Simulation summary

formula; symmetry; method; result
Ca₃Ni₂Si₃; Cmcm, #63; DFT (r2SCAN); "EFG Vzz (Ni) 0.62 ×10²¹ V/m²; EFG asymmetry parameter η at the Ni site 0.17; absolute value of eQV_zz/h at the nickel nucleus 2.42 MHz; highest pure quadrupole resonance frequency of nickel 1.21 MHz"
MnRhGe; P6₃/mmc, #194; DFT (r2SCAN); "EFG Vzz (Mn) -0.25 ×10²¹ V/m²; EFG asymmetry parameter η at the Mn site 0.00; absolute value of eQV_zz/h at the manganese nucleus 2.02 MHz; highest pure quadrupole resonance frequency of manganese 0.607 MHz; EFG Vzz (Rh) 7.35 ×10²¹ V/m²; EFG asymmetry parameter η at the Rh site 0.00"
LaScCu₃; Cmcm, #63; DFT (r2SCAN); "EFG Vzz (La) 7.32 ×10²¹ V/m²; EFG asymmetry parameter η at the La site 0.06; absolute value of eQV_zz/h at the lanthanum nucleus 36.5 MHz; highest pure quadrupole resonance frequency of lanthanum 7.81 MHz; EFG Vzz (Sc) -1.31 ×10²¹ V/m²; EFG asymmetry parameter η at the Sc site 0.18"
K₂CoF₆; Fm-3m, #225; r2SCAN+U; "EFG Vzz (K) 0.134 ×10²¹ V/m²; EFG asymmetry parameter η at the K site 0.00; absolute value of eQV_zz/h at the potassium nucleus 0.196 MHz; highest pure quadrupole resonance frequency of potassium 0.098 MHz; EFG Vzz (Co) 14.8 ×10²¹ V/m²; EFG asymmetry parameter η at the Co site 0.00"
Li₂MnZrS₄; P2/m, #10; DFT (r2SCAN); "EFG Vzz (Mn) 1.92 ×10²¹ V/m²; EFG asymmetry parameter η at the Mn site 0.14; absolute value of eQV_zz/h at the manganese nucleus 15.3 MHz; highest pure quadrupole resonance frequency of manganese 4.58 MHz; EFG Vzz (Zr) -4.39 ×10²¹ V/m²; EFG asymmetry parameter η at the Zr site 0.08"
NaTlCdF6; P42nm; DFT (r2SCAN); "EFG Vzz (Cd) 4.97 ×10²¹ V/m²; EFG asymmetry parameter η at the Cd site 0.29"
CeCrPO; P4/nmm, #129; DFT (r2SCAN); "EFG Vzz (O) 0.68 ×10²¹ V/m²; EFG asymmetry parameter η at the O site 0.03; absolute value of eQV_zz/h at the oxygen nucleus 0.424 MHz; highest pure quadrupole resonance frequency of oxygen 0.127 MHz"
K₃Y₃ZrTe₈; R-3m, #166; r2SCAN+rVV10; "EFG Vzz (Zr) -0.83 ×10²¹ V/m²; EFG asymmetry parameter η at the Zr site 0.00; absolute value of eQV_zz/h at the zirconium nucleus 3.55 MHz; highest pure quadrupole resonance frequency of zirconium 1.06 MHz"
VNi15Cu4; P4/mmm; DFT (r2SCAN); "EFG Vzz (V) -0.18 ×10²¹ V/m²; EFG asymmetry parameter η at the V site 0.00; absolute value of eQV_zz/h at the vanadium nucleus 0.226 MHz; highest pure quadrupole resonance frequency of vanadium 0.048 MHz"
RbCeTiSe₄; P2₁/m, #11; r2SCAN+rVV10; "EFG Vzz (Rb) 1.76 ×10²¹ V/m²; EFG asymmetry parameter η at the Rb site 0.72; absolute value of eQV_zz/h at the rubidium nucleus 5.67 MHz; highest pure quadrupole resonance frequency of rubidium 3.07 MHz; EFG Vzz (Ti) -2.88 ×10²¹ V/m²; EFG asymmetry parameter η at the Ti site 0.55"
(TeCl3)(AsF6); P21/c; r2SCAN+rVV10; "EFG Vzz (As) -4.23 ×10²¹ V/m²; EFG asymmetry parameter η at the As site 0.43; absolute value of eQV_zz/h at the arsenic nucleus 31.8 MHz; highest pure quadrupole resonance frequency of arsenic 16.4 MHz; EFG Vzz (Te) -37.0 ×10²¹ V/m²; EFG asymmetry parameter η at the Te site 0.11"
CaNi₄Ge₂; P4₂/mnm, #136; DFT (r2SCAN); "EFG Vzz (Ca) -0.94 ×10²¹ V/m²; EFG asymmetry parameter η at the Ca site 0.14; absolute value of eQV_zz/h at the calcium nucleus 0.927 MHz; highest pure quadrupole resonance frequency of calcium 0.198 MHz; EFG Vzz (Ni) 1.07 ×10²¹ V/m²; EFG asymmetry parameter η at the Ni site 0.64"
ScTa₂C₂; C2/c, #15; DFT (r2SCAN); "EFG Vzz (Sc) -1.36 ×10²¹ V/m²; EFG asymmetry parameter η at the Sc site 0.68; absolute value of eQV_zz/h at the scandium nucleus 7.21 MHz; highest pure quadrupole resonance frequency of scandium 1.47 MHz; EFG Vzz (C) -0.98 ×10²¹ V/m²; EFG asymmetry parameter η at the C site 0.69"
SrAgP; I4₁md, #109; DFT (r2SCAN); "EFG Vzz (Sr) -2.50 ×10²¹ V/m²; EFG asymmetry parameter η at the Sr site 0.56; absolute value of eQV_zz/h at the strontium nucleus 18.4 MHz; highest pure quadrupole resonance frequency of strontium 2.99 MHz; EFG Vzz (Ag) 24.7 ×10²¹ V/m²; EFG asymmetry parameter η at the Ag site 0.00"
SrFeOSe; Cmc2₁, #36; DFT (r2SCAN); "EFG Vzz (O) 3.38 ×10²¹ V/m²; EFG asymmetry parameter η at the O site 0.37; absolute value of eQV_zz/h at the oxygen nucleus 2.09 MHz; highest pure quadrupole resonance frequency of oxygen 0.612 MHz; EFG Vzz (Se) -6.39 ×10²¹ V/m²; EFG asymmetry parameter η at the Se site 0.88"
Ca₂Rh₅Si₄; Fmmm, #69; DFT (r2SCAN); "EFG Vzz (Ca) 1.67 ×10²¹ V/m²; EFG asymmetry parameter η at the Ca site 0.73; absolute value of eQV_zz/h at the calcium nucleus 1.64 MHz; highest pure quadrupole resonance frequency of calcium 0.333 MHz; EFG Vzz (Si) -4.46 ×10²¹ V/m²; EFG asymmetry parameter η at the Si site 0.81"
C₁₆H₁₅FN₂Pd; C2/c, #15; r2SCAN+rVV10; "EFG Vzz (N) -4.96 ×10²¹ V/m²; EFG asymmetry parameter η at the N site 0.17; absolute value of eQV_zz/h at the nitrogen nucleus 2.45 MHz; highest pure quadrupole resonance frequency of nitrogen 1.94 MHz; EFG Vzz (F) 9.05 ×10²¹ V/m²; EFG asymmetry parameter η at the F site 0.18"
MnCoRh6; P4/mmm; DFT (r2SCAN); "EFG Vzz (Mn) -0.38 ×10²¹ V/m²; EFG asymmetry parameter η at the Mn site 0.00; absolute value of eQV_zz/h at the manganese nucleus 3.07 MHz; highest pure quadrupole resonance frequency of manganese 0.920 MHz; EFG Vzz (Co) 0.95 ×10²¹ V/m²; EFG asymmetry parameter η at the Co site 0.00"
Ga₆AlSn; P4/mmm, #123; DFT (r2SCAN); "EFG Vzz (Al) 0.36 ×10²¹ V/m²; EFG asymmetry parameter η at the Al site 0.00; absolute value of eQV_zz/h at the aluminum nucleus 1.27 MHz; highest pure quadrupole resonance frequency of aluminum 0.381 MHz; EFG Vzz (Sn) 13.7 ×10²¹ V/m²; EFG asymmetry parameter η at the Sn site 0.00"
Cr(OH)F; P2₁2₁2₁, #19; r2SCAN+U; "EFG Vzz (Cr) -4.09 ×10²¹ V/m²; EFG asymmetry parameter η at the Cr site 0.15; absolute value of eQV_zz/h at the chromium nucleus 14.8 MHz; highest pure quadrupole resonance frequency of chromium 7.45 MHz; EFG Vzz (O) 7.93 ×10²¹ V/m²; EFG asymmetry parameter η at the O site 0.30"
K₂Pt(CN)₄Br₂; P2₁/c, #14; DFT (r2SCAN); "EFG Vzz (K) 1.09 ×10²¹ V/m²; EFG asymmetry parameter η at the K site 0.18; absolute value of eQV_zz/h at the potassium nucleus 1.58 MHz; highest pure quadrupole resonance frequency of potassium 0.797 MHz; EFG Vzz (Br) 69.0 ×10²¹ V/m²; EFG asymmetry parameter η at the Br site 0.06"
CsYCdSe3; Cmcm; r2SCAN+rVV10; "EFG Vzz (Cs) 5.30 ×10²¹ V/m²; EFG asymmetry parameter η at the Cs site 0.15; absolute value of eQV_zz/h at the cesium nucleus 0.439 MHz; highest pure quadrupole resonance frequency of cesium 0.094 MHz; EFG Vzz (Y) 3.99 ×10²¹ V/m²; EFG asymmetry parameter η at the Y site 0.37"
Tc₂Al; I4/mmm, #139; DFT (r2SCAN); "EFG Vzz (Tc) 0.61 ×10²¹ V/m²; EFG asymmetry parameter η at the Tc site 0.00; absolute value of eQV_zz/h at the technetium nucleus 1.91 MHz; highest pure quadrupole resonance frequency of technetium 0.319 MHz; EFG Vzz (Al) -0.57 ×10²¹ V/m²; EFG asymmetry parameter η at the Al site 0.00"
Fe₃GeTe₂; P6₃/mmc, #194; r2SCAN+rVV10; "EFG Vzz (Ge) 19.7 ×10²¹ V/m²; EFG asymmetry parameter η at the Ge site 0.00; absolute value of eQV_zz/h at the germanium nucleus 93.2 MHz; highest pure quadrupole resonance frequency of germanium 15.5 MHz; EFG Vzz (Te) 13.7 ×10²¹ V/m²; EFG asymmetry parameter η at the Te site 0.00"